{"compound": "NaBiSeS", "space_group": "I4₁md", "method": "DFT (LDA)", "remark": "doubtful: the cell and its end members may not have kept one structure", "energy of mixing from NaBiS2 and NaBiSe2 in the I41/amd structure [meV/atom]": 9.993}